Calculated properties

compound; case; theory; remark; harmonic wavenumber [cm-1]
hydroxylated α-cristobalite SiO2(101) (single silanols, 4.9 OH/nm²); "band of the bend of OH bonded to Ru and Si (mixed with the Si-O stretch of O bonded to Ru and Si; one mode per cell) at the reacting site after the step O-Ru(EtCp)* + N2H4 → O-Ru(NHNH2)* + EtCpH (earlier: Ru(EtCp)(dmpd) binds at O-H and loses dmpd as Hdmpd; dmpd = 2,4-dimethylpentadienyl), 1.6 nm² cell"; r2SCAN+rVV10; "such values missed their lab check in r2SCAN+rVV10; the product may have lower forms"; 1044